Calculated properties

Q: What does r²SCAN+U give for CaNi2(PO4)2 (C2/c)?
A: The NN P–O separation is 1.51 Å, the NN Ni–O separation is 1.97 Å and the NN Ca–O separation is 2.27 Å.